Simulation summary

Crystal	Symmetry	System	Functional	Remark	Result
CsKInBi	R3m	at 1 GPa	HSE	-	electron band mass 0.40 mₑ
tetragonal FeMgSc2	P4/mmm, no. 123	biaxial ε∥ = +2%, (001) plane	SevenNet-0 (machine-learned potential)	-	average volume per atom 19.8 Å³/atom
double perovskite GeLa2MgO6	-	-	LDA	doubtful	directionally averaged hole effective mass (harmonic mean) 1.642 mₑ
hexagonal Al2BaIn2O7	P63/m, no. 176	at a pressure of 4.5 GPa	HSE	-	C33 283.1 GPa; C44 62.82 GPa; Poisson's ratio (Voigt–Reuss–Hill average) 0.319; polycrystalline longitudinal elastic wave velocity vl 6.722 km/s; speed of sound (shear waves, polycrystal) 3.470 km/s; θD^el 485.4 K
trigonal Cl6NaTi2	P-31m, no. 162	-	LDA	-	calculated Eg 0.00 eV
trigonal Al3Pt2	P-3m1, no. 164	uniaxial strain ∥ [11-20]: +1%	r²SCAN	-	D(E) averaged from about 0.2 eV below to about 0.2 eV above EF 0.166 states/eV per atom; E(ε) − E(0) 1.025 meV atom⁻¹; axial stress under uniaxial loading (tensile positive) 2.086 GPa
TiMo5Ir2	P-4m2	+1.5% uniaxial strain along [100]	vdW-DF-C09	-	calculated Eg 0.00 eV
BaMg2LaCu	P4/mmm	-	HSE	-	D(E) averaged from about 0.2 eV below to about 0.2 eV above EF 0.527 states/eV per atom
hexagonal FeSn8	P-62m, no. 189	-	AM05	-	D(E) averaged from about 0.2 eV below to about 0.2 eV above EF 0.640 states/eV per atom
tetragonal ordered FrNa0.5Li0.5Se	P-4m2, no. 115	-	HSE	-	lattice constant a 4.899 angstrom; unit-cell parameter c 8.227 angstrom; D_calc 5.332 g/cc; nearest-neighbor distance averaged over all atoms 3.143 angstrom; minimum first-shell distance around Na 2.854 angstrom; largest Na–ligand distance in the first coordination shell 2.854 angstrom
NiPtO4	P-3m1	-3% uniaxial strain along [0001]	optB88-vdW	doubtful: the gap is so narrow that the bands may be inverted	electron band mass 1.19 mₑ
tetragonal BaK2O4Pt	I-4m2, no. 119	-	SevenNet-0 (machine-learned potential)	-	GH 21.32 GPa; Hill Young's modulus EH 56.64 GPa; C11 111.2 GPa; C12 59.72 GPa; C13 25.47 GPa; C33 74.28 GPa
tetragonal GaH5Na2	P4/mmm, no. 123	-	AM05	-	calculated Eg 0.29 eV
LaPt3Ge	P4mm	-	PET-OMat-S (machine-learned potential)	-	lowest ω_opt(Γ) (< 0 if imaginary) 65.06 1/cm
monoclinic C6H12N2O4Sn	C2/c, no. 15	-	HISS+SOC	doubtful	electron band mass 8.69 mₑ
monoclinic ordered YGa0.5Al0.5N2	C2/m, no. 12	uniaxial strain ∥ [010]: +1%	r²SCAN	-	average volume per atom 11.7 Å³/atom